Computed values

When ThCr2Si2-type ScCo2Si2 is calculated with RPBE + Boltzmann transport (remark: the same calculation in r2SCAN missed its lab check), the electrical resistivity due to phonon scattering at 673 K, current along a is 56.1 micro-ohm cm, the c-axis phonon-limited resistivity at 673 K is 26.8 micro-ohm cm and the phonon-limited electrical resistivity at 673 K, averaged over directions is 41.1 micro-ohm cm. We ran LAK on niobium nickel boride (NbNiB2) (space group Pnma) (r²SCAN geometry, b < a < c setting) and found that its (ρ₀λ)_a, constant mean free path is 15.2 ×10⁻¹⁶ Ω m², its ρ₀λ product along b (constant mean free path approximation) is 21.1 ×10⁻¹⁶ Ω m², its ρλ along the c axis at constant λ is 51.3 ×10⁻¹⁶ Ω m² and its resistivity-mean free path product ρλ in the constant-λ approximation (from the orientationally averaged conductivity) is 22.6 ×10⁻¹⁶ Ω m².